First-principles data

Sc₅Co₄In (P4/mmm) / LDA (remark: doubtful) / formation energy: -0.4 eV per atom